First-principles data

crystal & space group & case & method & remark & result \\
\hline
gaseous NbO(OH)3 & - & name: trihydroxooxoniobium & ωB97M-V//ωB97X-D3(BJ) & - & O 2p character of the orbital vacated on vertical ionization 99 %; r$_{rms}$ of the orbital vacated on vertical ionisation 2.0 angstrom \\
reduced-density amorphous InGaZnO$_4$ (ρ = 5.53 g cm⁻³) & - & O atom (bonded to 2 In and 2 Ga at 1.86 to 2.39 Å), melt-quench model no. 6, without defects & r²SCAN & such values missed their lab check; a learned potential made the glass & ¹⁷O quadrupole coupling C_Q (eQV_zz/h) -3.30 MHz; electric field gradient asymmetry parameter 0.34 \\
(001) SnF$_4$ surface & - & reaction Sn(py)2* + 4 F* → Sn vacancy + SnF4(py)2(g) (py = pyridine) at a top Sn atom (originally bonded to 6 F), A = 1.65 nm² per surface cell & HSE06-D3(BJ)//r2SCAN+rVV10 & not checked against measurements; a state may be metastable & E$_{des}$ of the etch product 3.85 eV \\
cubic SrHg & Pm$\bar{3}$m & crystal structure from r2SCAN & r2SCAN+SOC + Boltzmann transport with a constant relaxation time & the same calculation in r2SCAN missed its lab check on Hall coefficients for a constant mean free path & ordinary low-field Hall coefficient R$_H$ at 295 K (negative for electrons) 0.181 ×10⁻¹⁰ m³/C \\
the aqueous cleavage of the Ge-O bond of GeH2(SiH3)-OH (a cluster model of SiGe) by acid hydrolysis with H3O⁺ & - & 3 further explicit waters, etchant at 1 mol/L, associative path & PBE0-D3(BJ)/SMD//B3LYP-D4 & this method missed its lab check; no saddle was found, so a constrained structure stands in for it & Gibbs free energy of TS2 (Ge–O bond cleavage) relative to the separated reactants at 25 °C 30.6 kJ/mol \\
InP(100)-(2×2), ending in P dimers with one H each & - & etch step *PH + HBr(g) → Br (on 2 In) + *PH-H (HBr splitting its H-Br bond), A = 1.39 nm² per surface cell & r2SCAN+rVV10 & not checked against measurements & reactant adsorption energy before reaction (negative means binding) -0.48 eV; energy change from the separated reactants to the product -1.25 eV \\
clean Mo(110) & - & reaction Mo(CO)6 → Mo(CO)5* + CO* at a full inhibitor layer of 1,3-dimethylimidazol-2-ylidene (bound by IMe → C5H7N2* + ½ H2; 2.6 per nm²), less one molecule per cell,, slab cell with a surface area of 1.54 nm² & rev-vdW-DF2//r2SCAN+rVV10 & not checked against measurements; from a constrained structure, not a true saddle & TS energy relative to separated reactants -4.28 eV; shift of the transition-state energy by the inhibitor, inhibited less uninhibited surface, each at its best site 0.34 eV \\
amorphous Al2O3 with 7.2 OH per nm² & - & O atom (bonded to C, and to Al of the surface) of intact adsorbed butanal, coverage 0.90 per nm² & r2SCAN ΔSCF on r2SCAN+rVV10 geometries & not checked against measurements; one small patch, and a learned potential made the glass; the surface is metastable, as it has a lower form; less sure, as electrons probably drifted into a level that the hole pulls down & core-level O 1s binding-energy shift (relative to O bonded to C in gaseous butanal) 0.55 eV; final-state (screening) part of the O 1s shift (relative to O bonded to C in gaseous butanal) -1.33 eV \\
β-Si$_3$N$_4$ & - & antisite nitrogen on the silicon sublattice, M$_{tot}$ = 0 μ_B at q = -3, M$_{tot}$ = 1 μ_B at q = -4, metastable state at q = -3 & HSE06 & a lower electronic state was found; one charge is never the lowest (negative U); the same atoms are lower as another defect; an unsure charge correction; one vibration describes it poorly; such barriers missed their lab check, and real ones can be far lower & electron capture barrier E$_b$ (classical, CCD, initial charge state q = -3) 0.37 eV \\
Ru(PF$_2$)$_2$(PF$_3$)(a) → Ru(PF$_2$)(PF$_3$)(a) + PF$_2$(a) on the ruthenium (0001) surface & - & - & optB88-vdW//rev-vdW-DF2 & this method puts whole depositions too far uphill; a ligand is bound by another atom than usual & reaction energy with each species adsorbed separately 0.22 eV \\
gaseous Si(vinyl)Cl2⁺ & - & singlet, cation of: dichloro(vinyl)silicon & ωB97X-D3(BJ) & - & vibrational zero-point energy 1.291 eV; lowest harmonic frequency 99 cm-1; highest vibrational frequency in the harmonic approximation 3259 cm-1 \\
otherwise H-covered Si(001)-2×1 with unrebonded SB steps & - & reaction GeH3* + H* → GeH2* + H2(g) (elimination from an adsorbed fragment; the group's H leaves with the other site's H) at two neighbouring atoms of a step's edge (Si-GeH3 and Si-H), 4.73 nm² cell & transition-state theory on r2SCAN+rVV10 & not checked against measurements & common logarithm of the reaction rate constant over the barrier (s⁻¹) at T = 400 °C -2.0; common logarithm of the reaction rate constant over the barrier (s⁻¹) at T = 600 °C 1.9; common logarithm of the reaction rate constant over the barrier (s⁻¹) at T = 800 °C 4.4; common logarithm of the reaction rate constant over the barrier (s⁻¹) at T = 1000 °C 6.1 \\
wurtzite AlN with Si on 6.25% of the cation sites and compensating vacancies on 2.08% of the cation sites & - & (0001) film at +2% biaxial strain, one quasi-random Al44Si3N48 cell & r²SCAN & the same calculation in r2SCAN+rVV10 missed its lab check & kt2 (electromechanical coupling) 11.1 % \\
gaseous Ni(NMe2)2 & - & name: bis(dimethylamido)nickel & PBE0-D3(BJ)//ωB97X-D3(BJ) & not checked against measurements; a ground state's spin is unsure & vertical ionization energy 6.72 eV; adiabatic ionization potential 6.64 eV; EA (vertical) 1.09 eV; adiabatic EA 1.22 eV \\
amorphous oxide with a metal composition of In:Ga:Zn = 10:1:1 & - & O atom (bonded to 3 In; 3.37 Å from the defect) at an O vacancy (charge 0; the missing O was bonded to 4 In; nearest metals In at 1.7 Å, In at 2.3 Å, In at 2.6 Å, In at 2.7 Å and Ga at 3.4 Å) & LAK on r2SCAN geometries & such values missed their lab check; a learned potential made the glass; it may ionize in a larger cell & ¹⁷O quadrupole coupling C_Q (eQV_zz/h) 4.46 MHz \\
the gas-phase dissociative electron attachment e⁻ + ZrCl3(NEtMe) → ZrCl3⁻ + NEtMe & - & - & PBE0-D3(BJ)//ωB97X-D3(BJ) & not checked against measurements; a ground state's spin is unsure & thermochemical threshold at 0 K 2.49 eV \\
α-cristobalite SiO$_2$(101) terminated by 4.9 non-geminal single silanol groups per nm² & - & reaction O-SiPh(OMe)2* + H2O + H2O → O-SiPh(OH)(OMe)* + MeOH + H2O (co-reactant's ligand exchange; following O-H* + SiPh(OMe)3 → O-SiPh(OMe)2* + MeOH; the grafted Si is bonded to one O of the surface), lateral cell area of 1.63 nm² & r2SCAN+rVV10 & not checked against measurements & ΔE$_{coads}$, both molecules before reaction, negative means bound -1.38 eV; E(separated products) − E(separated reactants) 0.05 eV; E$_{rxn}$ at the most stable site found (separated products vs. separated reactants) -0.05 eV; pre-desorption reaction energy, from separated reactants to adsorbed products -1.12 eV; ΔE$_{des}$ for release of both gas-phase products 1.16 eV \\
cubic Al$_3$Sc & Pm$\bar{3}$m & substrate-free layer, 0.71 nm thick, parallel to the (111) plane, 3-atomic-layer slab, ordered F adsorption on the top side at a coverage of 3.5 × 10¹⁴ atoms/cm², conduction along [10$\bar{1}$] at 300 K & RPBE on rescaled r2SCAN geometries & not checked against measurements & ballistic conductance per unit width for a Fermi level shift of -0.2 eV 3.58 G₀/nm; ballistic conductance per unit width for a Fermi level shift of -0.1 eV 2.42 G₀/nm; ballistic conductance per unit width for a Fermi level shift of +0.1 eV 3.54 G₀/nm; ballistic conductance per unit width for a Fermi level shift of +0.2 eV 3.44 G₀/nm \\
amorphous oxide with a metal composition of In:Ga:Zn = 1:3:2 & - & O atom (bonded to 2 In and 1 Ga at 1.84 to 2.19 Å), melt-quench model no. 4, without defects & r2SCAN with semicore states & such values missed their lab check; a learned potential made the glass & ¹⁷O quadrupole coupling C_Q (eQV_zz/h) 5.02 MHz \\
gas-phase ligand-exchange reaction HfF$_4$ + BH$_3$ → HfHF$_3$ + BH$_2$F & - & - & collision-limit rate theory on PW6B95-D3(BJ)//ωB97X-D3(BJ) & not checked against measurements; no saddle was found, and the real rate may be far lower & upper bound on log10(k$_∞$/cm³ molecule⁻¹ s⁻¹) at 100 °C -16.6; upper bound on log10(k$_∞$/cm³ molecule⁻¹ s⁻¹) at 200 °C -14.8; upper bound on log10(k$_∞$/cm³ molecule⁻¹ s⁻¹) at 300 °C -13.6; upper bound on log10(k$_∞$/cm³ molecule⁻¹ s⁻¹) at 400 °C -12.7 \\
CoSi$_2$(111) without adsorbates, its outer trilayer consisting of one Co plane between two Si planes & - & surface Co atom (bonded to 7 Si, and to Si of the adsorbate; 0.5 Å below the adsorbate-free surface's top heavy atom; one of 2 alike) beside reacted trisilylamine (split into H7NSi3 (on Co and Si), H (on Co) and H (on Co and Si)), θ = 0.91 nm⁻² & PBEsol ΔSCF on r2SCAN+rVV10 geometries & its lab check passed, but had no case like this; other products may be lower & cobalt 2p3/2 core-electron binding energy shift (ΔCEBE) from the same level in the substrate 0.29 eV \\
gaseous CoCp(OH2)⁺ & - & quartet, cation of: aqua(cyclopentadienyl)cobalt & PBE0-D3(BJ)//ωB97X-D3(BJ) & the doublet is spin-contaminated, so the true gap may differ much & relative electronic energy of the doublet state (quartet = 0) 0.55 eV \\
wurtzite-type ZnO(10$\bar{1}$0), clean surface & - & etch step *OH + *OH → *O + H2O(g) (H2O forming from OH and a neighbouring OH; once the site has reacted with 2 HCl), A = 1.34 nm² per surface cell & HSE06-D3(BJ)//r2SCAN+rVV10 & not checked against measurements; a better way to the gas may need less; the initial surface may have a lower form & E$_a$,overall (largest rise from any state to a later one, incl. desorption) 2.24 eV \\
two-atom system of uncharged Br and Lu in free space & - & most stable electronic state found & scalar-relativistic r2SCAN & - & ΔE from the lowest to the next-lowest electronic configuration found at R = 1.4 Å 0.26 eV; ΔE from the lowest to the next-lowest electronic configuration found at R = 1.5 Å 0.63 eV; ΔE from the lowest to the next-lowest electronic configuration found at R = 1.6 Å 0.83 eV \\